DFT results

otherwise Cl-covered Si(001)-2×1, reaction Si2H6(g) → SiH3* + SiH3* (dissociative adsorption) at the two atoms of one dimer (bare Si and bare Si), 2.36 nm² cell by transition-state theory on HSE06-D3(BJ)//r²SCAN+rVV10 with a ωB97M-V cluster correction (remark: r2SCAN+rVV10 missed its lab check on barriers) -> log10 of the rate of crossing the barrier in s⁻¹ (from the gas at 1 Torr, per free site, 400 °C) 3.1, log10 of the rate of crossing the barrier in s⁻¹ (from the gas at 1 Torr, per free site, 600 °C) 2.8, log10 of the rate of crossing the barrier in s⁻¹ (from the gas at 1 Torr, per free site, 800 °C) 2.7, log10 of the rate of crossing the barrier in s⁻¹ (from the gas at 1 Torr, per free site, 1000 °C) 2.6, log10 of the rate constant of crossing the barrier in s⁻¹ (from the adsorbed state, 400 °C) 8.6, log10 of the rate constant of crossing the barrier in s⁻¹ (from the adsorbed state, 600 °C) 9.4